Calculated properties

crystal & system & theory & remark & thermochemical threshold energy at 0 K [eV] \\
\hline
the gas-phase dissociative ionization e⁻ + InCl2(OSiH3) → InCl(OSiH3) + Cl⁺ + 2 e⁻ & - & ωB97M-V//ωB97X-D3(BJ) & not checked against measurements & 16.69 \\
DEA reaction of an isolated Ni(N$_2$) molecule yielding Ni⁻ and neutral N$_2$ & - & B2GP-PLYP-D3(BJ)//ωB97X-D3(BJ) & not checked against measurements & 0.48 \\
neutral loss of PF$_3$ on electron ionization of gaseous Ni(CO)$_2$(PF$_3$) (products: Ni(CO)$_2$⁺ + PF$_3$ + 2 e⁻) & - & ωB97M-V//ωB97X-D3(BJ) & not checked against measurements; far from the other functionals; the double hybrid and the other functionals disagree & 8.46 \\
gas-phase dissociative ionization e⁻ + GeCl3(OSiMe3) → GeCl2(OSiMe3)⁺ + Cl + 2 e⁻ & - & r²SCAN-D4//ωB97X-D3(BJ) & not checked against measurements & 11.63 \\
dissociative ionization of gas-phase SbCl$_2$Br by electron impact to give SbCl$_2$⁺ + Br + 2e⁻ & - & B2GP-PLYP-D3(BJ)//ωB97X-D3(BJ) & not checked against measurements & 11.07 \\
gas-phase dissociative electron attachment e⁻ + RhCp(CO)(CNMe) → RhCp(CNMe)⁻ + CO & CNMe: methyl isocyanide & r²SCAN-D4//ωB97X-D3(BJ) & not checked against measurements & 1.34 \\
gas-phase ion-pair dissociation e⁻ + MnS$_2$ → MnS⁺ + S⁻ + e⁻ & - & CCSD(T)//ωB97X-D3(BJ) & not checked against measurements & 8.87 \\
gas-phase dissociative ionization e⁻ + BH(NMe2) → B(NMe2)⁺ + H + 2 e⁻ & - & PBE0-D3(BJ)//ωB97X-D3(BJ) & not checked against measurements & 11.30 \\
the gas-phase dissociative electron attachment e⁻ + WOCl4(NHMe2) → WOCl3(NHMe2) + Cl⁻ & - & r²SCAN-D4//ωB97X-D3(BJ) & not checked against measurements & -1.00 \\
fragmentation of an isolated MnO(OH) molecule into MnO⁻ and OH upon electron attachment & - & CCSD(T)//ωB97X-D3(BJ) & not checked against measurements; spin-contaminated & 2.37 \\
the gas-phase dissociative ionization e⁻ + Zr(NH2)2(NMe2) → Zr(NH2)2⁺ + NMe2 + 2 e⁻ & - & PBE0-D3(BJ)//ωB97X-D3(BJ) & not checked against measurements & 9.87 \\
gas-phase dissociative ionization e⁻ + OMCTS → C7H21O4Si4 (SMILES C[Si]1O[Si](C)(C)O[Si](C)(C)O[Si](C)(C)O1) + CH3⁺ + 2 e⁻ & parent molecule: octamethylcyclotetrasiloxane & B2GP-PLYP-D3(BJ)//ωB97X-D3(BJ) & not checked against measurements & 13.79 \\
gas-phase dissociative ionization e⁻ + SnH3(NMe2) → SnH3 + NMe2⁺ + 2 e⁻ & - & ωB97M-V//ωB97X-D3(BJ) & not checked against measurements; a ground state's spin is unsure; the ion is taken intact, though it has a lower isomer & 11.33 \\
gas-phase dissociative ionization e⁻ + AsH(tBu) → As(tBu) + H⁺ + 2 e⁻ & - & CCSD(T)//ωB97X-D3(BJ) & not checked against measurements & 16.49 \\
MoCl$_4$ + Br⁻ channel of DEA to gaseous MoCl$_4$Br & - & B2GP-PLYP-D3(BJ)//ωB97X-D3(BJ) & not checked against measurements & -1.73 \\
gas-phase dissociative ionization e⁻ + TeH(vinyl) → Te(vinyl) + H⁺ + 2 e⁻ & - & B2GP-PLYP-D3(BJ)//ωB97X-D3(BJ) & not checked against measurements & 16.16 \\
gas-phase ion-pair formation e⁻ + SiF3(Me-amd) → SiF2(Me-amd)⁺ + F⁻ + e⁻ & Me-amd: N,N'-dimethylacetamidinato & ωB97M-V//ωB97X-D3(BJ) & not checked against measurements & 8.33 \\
the gas-phase dissociative electron attachment e⁻ + InMe2Ph → InMePh⁻ + CH3 & - & B2GP-PLYP-D3(BJ)//ωB97X-D3(BJ) & not checked against measurements & 1.14 \\
the gas-phase dissociative electron attachment e⁻ + C2F3I → CFI⁻ + CF2 & parent molecule: trifluoroiodoethylene & ωB97M-V//ωB97X-D3(BJ) & not checked against measurements & 2.11 \\
the gas-phase ion-pair formation e⁻ + AlEtCl → AlCl⁻ + C2H5⁺ + e⁻ & - & PBE0-D3(BJ)//ωB97X-D3(BJ) & not checked against measurements & 9.21 \\
process RuI(g) + e⁻ → Ru(g) + I⁺(g) + 2e⁻ & - & ωB97M-V//ωB97X-D3(BJ) & not checked against measurements; includes a large, rough spin-orbit shift; an atom's spin-orbit lowering may be too small & 13.04 \\
gas-phase dissociative electron attachment e⁻ + GeCl3(dmp) → GeCl3⁻ + dmp & dmp: 3-dimethylaminopropyl & PBE0-D3(BJ)//ωB97X-D3(BJ) & not checked against measurements & -0.47 \\
dissociative ionization of gas-phase AsO$_2$Br by electron impact to give AsO$_2$⁺ + Br + 2e⁻ & - & CCSD(T)//ωB97X-D3(BJ) & not checked against measurements & 12.78 \\
gas-phase ion-pair dissociation e⁻ + TaH$_2$F$_3$ → TaHF$_3$⁺ + H⁻ + e⁻ & - & CCSD(T)//ωB97X-D3(BJ) & not checked against measurements & 9.75 \\